First-principles data

With r2SCAN meta-GGA, we obtain for a neutral Hf-on-Zn antisite in ZnHfN2 in I-42d (32-atom cell, from the pure elements) an energy of formation of -0.7 eV.

Calculations on the Cu₂Au₅(0 0 1) surface in #15 (7.3 Å thick layer) with HSE06 hybrid DFT (remark: doubtful: the cells may differ in a second way, such as a distortion that only some of them made, so their differences needn't come from the stated change) yield a workfunction of 4.8 eV.

Calculations on CuAu₂Sc₃ in #123 with SevenNet-0 (machine-learned potential) (remark: without LO-TO splitting) yield a highest phonon wavenumber at q = 0 (without LO–TO splitting) of 166 1/cm.

With DFT (PBEsol), we obtain for MgCd4Se5 in Cm a computed energy band gap of 0.8 eV.

Calculations on CoScBN in #129 with PET-OMat-S (machine-learned potential) yield a formation energy per atom of -1.1 eV atom⁻¹.

Calculations on a Pb dopant on a Sn site (PbSn) in SnNa₂Br₄ in #65 (site fraction 1/4) with HSE06 hybrid DFT yield a substitutional energy of -0.6 eV.

With HSE06 hybrid DFT, we obtain for a neutral In-on-Ca antisite in Ca3Pd2In3Ge in P31m (27-atom cell) an average DOS within approximately ±0.4 eV of the Fermi level of 0.311 states/eV per atom.

With DFT (PBEsol), we obtain for the ZnCoRhMn(1 1 0) surface in #216 (8.2 Å thick layer) (remark: doubtful) a surface energy γ of 2.2 J m-2.

Calculations on an In dopant on an Al site (InAl) (site 1 of 3) in ordered Ga₀.₆₂₅Al₀.₃₇₅As₀.₈₇₅Sb₀.₁₂₅ in #6 (site fraction 1/6) with MS-PBEl yield a computed widest DOS gap near the Fermi level E_F of 0.487 eV and a computed energy gap between occupied and unoccupied states of 0.487 eV.

Calculations on the KRb₂At₃(112̄0) surface in #164 (7.8 Å thick layer) with HSE06 hybrid DFT yield an average distance from each atom to its closest neighbor of 3.676 Å, a height difference between the highest and lowest nuclei in the film of 5.405 Å and a shortest interatomic distance of 3.566 Å.

With r2SCAN meta-GGA, we obtain for a neutral Hf-on-Nb antisite defect (HfNb) in NbZr₂HfN₄ in #119 (supercell of 32 atoms) an average DOS within approximately ±0.4 eV of the Fermi level of 0.358 states/eV per atom.

With TASK, we obtain for Ta2Sn3SSe9 in P3m1 an average DOS within approximately ±0.4 eV of the Fermi level of 0.267 states/eV per atom.

With r2SCAN meta-GGA, we obtain for an Al dopant on an In site (AlIn) in In₂Ti₈C₃N₃ in #164 (dopant: Al, 12.5%) a lattice constant a of 3.068 Å, a c of 23.81 Å, an avg. dopant–NN distance (12 neighbors) of 3.014 Å and an atomic volume change ΔΩ/Ω_0 of -0.542 %.

Calculations on ordered SrTe₁.₅Se₀.₅ in #1 with DFT (PBEsol) yield a ΔH_mix relative to SrSe₂ (C2/c) and SrTe₂ (C2/c) of 15.71 meV atom⁻¹.

Calculations on a neutral S vacancy in HfSnS2 in R-3m (36-atom cell, from the pure elements) with PET-OMAD-S (machine-learned potential) yield an energy of formation of 3.8 eV.

With HSE06 hybrid DFT, we obtain for the (100) surface of Ni7Ge2Si in I4/mmm (7.2 Å film) an average DOS within approximately ±0.2 eV of the Fermi level of 0.405 states/eV per atom.